compound & space group & case & experiment & method & remark & result \\
\hline
InRb$_2$SbTe$_4$ & P2/m & - & - & PBEsol & doubtful: the gap is so narrow that the bands may be inverted & harmonic average of the effective mass of holes over crystal directions 0.647 mₑ \\
Fe2Co & P-3m1 & - & - & PBEsol & without LO-TO splitting & highest-frequency Γ mode without LO–TO splitting 293 cm⁻¹ \\
CdI2-type HfSe$_2$ & - & (0001) in-plane biaxial strain of -2.4% & - & rVV10 & - & wavenumber of the lowest-lying optical phonon at the Brillouin zone centre (negative if imaginary) 82.73 cm⁻¹; average lattice thermal conductivity at 300 K 7.371 W/m-K; κ$_L$ perpendicular to c at 300 K 10.18 W/m-K; isotropic average of the lattice thermal conductivity tensor at 300 K in the absence of isotopic disorder 7.449 W/m-K \\
ScNbS4 & P2/c & - & - & optB88-vdW & - & calculated band gap 0.46 eV \\
Cu$_2$Au$_2$ZrScMg$_2$ & P-4m2 & - & - & WC & - & mean density of states in a window of roughly ±0.2 eV centred on E$_F$ 0.597 states/eV per atom \\
Ru$_2$Ni$_2$Sr$_2$Si$_3$Ge & C2 & - & - & HSE06 & - & average volume per atom 17.5 A^3/atom \\
Al$_3$GaAs$_2$Sb$_2$ & P3m1 & - & - & PBEsol+D3(BJ) & - & average volume per atom 25.6 A^3/atom \\
H$_2$InI$_2$Br$_3$ & P1 & - & - & rVV10 & - & calculated band gap 1.85 eV \\
PdPtCuHf & Pmmm & - & - & SevenNet-l3i5 (machine-learned potential) & - & average volume per atom 15.7 A^3/atom \\
ZrAuAg & I4mm & - & - & r²SCAN+SOC & - & average volume per atom 18.7 A^3/atom \\
Zn$_2$Ru$_2$Nb$_3$Hf & I4mm & - & - & LDA & - & mean density of states in a window of roughly ±0.4 eV centred on E$_F$ 0.811 states/eV per atom \\
Al$_2$Ru & Fddd & (100) in-plane biaxial strain of -1% & - & r²SCAN & - & E$_{strained}$ − E$_{unstrained}$ 3.655 meV per atom; mean biaxial stress (tension positive) -4.342 GPa \\
LaAsO3 & R3m & - & - & HSE06 & - & average electron effective mass 0.89 mₑ \\
C3BrN & P21/m & - & - & r²SCAN+D3(BJ) & - & average volume per atom 18.6 A^3/atom \\
Al$_4$NP$_3$ & R3m & - & - & HSE06 & - & wavenumber of the lowest-lying optical phonon at the Brillouin zone centre (negative if imaginary) 87.56 cm⁻¹ \\
VRbOBr$_4$ & C2 & - & - & r²SCAN & - & average volume per atom 29.8 A^3/atom \\
ZnCd$_2$CaSe$_4$ & R3m & under 2 GPa & - & PET-MAD-S 1.6 (machine-learned potential) & without LO-TO splitting & highest-frequency Γ mode without LO–TO splitting 271 cm⁻¹ \\
cyclohexaselenium (Se) & - & - & band gap = 1.9 eV (rhombohedral (Se6 rings)) & DD-PBE0 & - & calculated band gap 2.32 eV \\
Ir$_2$BaO$_6$ & P-31m & - & - & PET-OMat-S (machine-learned potential) & - & elastic tensor component C$_{44}$ 31.79 GPa; isotropic Poisson ratio (VRH) 0.328; longitudinal sound velocity v$_l$ (polycrystalline) 4.295 km s⁻¹; polycrystalline transverse sound velocity 2.171 km s⁻¹; Debye temperature from elastic constants 289.3 K \\
CsS & Immm & - & - & M06-SX & - & calculated band gap 2.58 eV \\
rutile GeO2 & P42/mnm & -0.8% uniaxial strain along [001] & - & PBEsol & - & E$_{strained}$ − E$_{unstrained}$ 0.802 meV per atom; uniaxial stress (+ tensile, − compressive) -3.400 GPa \\
Zr2PdGa & P4/mmm & - & - & r²SCAN+D3(BJ) & doubtful & ⟨v$_F$⟩ 3.494 10⁵ m/s \\
Al3BN2P2 & P-4m2 & at 8 GPa & - & MS2 & - & average volume per atom 12.2 A^3/atom \\
CuIrWNb & Pmm2 & - & - & BEEF-vdW & - & average volume per atom 15.2 A^3/atom \\